Computed values

A surface Hf atom (bonded to 6 O, and to N of the adsorbate; 1.8 Å below the adsorbate-free surface's top heavy atom) beside intact adsorbed benzotriazole on hydroxylated (-111) surface of monoclinic HfO2 with 2.3 terminal and 2.3 bridging OH groups per nm² (surface coverage 0.76 nm⁻²) was studied in r2SCAN+rVV10, where its shortest bond length Hf-O equals 2.05 Å, its longest bond length Hf-O equals 2.25 Å and its bond length Hf-N (to the adsorbate) equals 2.42 Å. A Hf atom (bonded to 4 O, and to O of the surface) of intact adsorbed Hf(OiPr)4 on α-cristobalite SiO2(101) surface with 4.9 single silanol groups per nm² (surface coverage 0.61 nm⁻²) was studied in r2SCAN+rVV10 (remark: at best metastable, as a reacted form is lower), where its shortest bond length Hf-O equals 1.91 Å, its longest bond length Hf-O equals 2.02 Å, its bond length Hf-O (to the surface) equals 2.38 Å and its height above the adsorbate-free surface's top heavy atom equals 2.2 Å.